First-principles data

Compound  Symmetry  System  Functional  Mean lattice thermal conductivity with one isotope of each element at 300 K by the Boltzmann equation in HSE06 [W/(m K)]  Share of the heat-carrying phonons' scattering that is by four-phonon collisions at 300 K by the Boltzmann equation in HSE06 [%]  Free path beyond which half of the heat is carried at 300 K by the Boltzmann equation in HSE06 [nm]
orthorhombic CuPS  Pnma  temperature: 300  HSE  8.45  9.6  106.1